Calculated properties

Compound  Case  Functional  Remark  Si-H bond length (charge state 0) [Å]  Harmonic Si-H stretch wavenumber (charge state 0) [cm-1]  Anharmonic Si-H stretch wavenumber (charge state 0) [cm-1]  Harmonic Si-D stretch wavenumber (charge state 0) [cm-1]  Anharmonic Si-D stretch wavenumber (charge state 0) [cm-1]
a Si dangling bond (backed by three O) with added H near the interface of SiO2 on Si(001) (model 4)  3.8 Å into the amorphous SiO2 from interface 1  DFT-r2SCAN  one site in one model; this method missed its lab check  1.461  2338  2273  1682  1648
Si dangling bond (backed by two Si and one O) with added H near the interface of HfO2/SiO2 on Si(001)  0.6 Å beneath the top (001) surface of Si in contact with SiO2, interface 1  DFT-r2SCAN  one site in one model; this method missed its lab check  1.480  2223  2153  1599  1563
a Si dangling bond (backed by two Ge and one O) with added H near the interface of HfO2/SiO2 on Si0.75Ge0.25(001) strained to Si  0.4 Å into the Si0.75Ge0.25 from interface 4, the lower (001) face of Si0.75Ge0.25 against SiO2  DFT-r2SCAN  one site in one model; this method missed its lab check  1.487  2184  2113  1571  1534
Si4O5N2 on Si(001)  Si dangling bond (backed by three Si, a model of the Pb1 centre) with added H near the interface, 1.1 Å into the Si from interface 2  DFT-r2SCAN  one site in one model; this method missed its lab check  1.471  2298  2238  1653  1622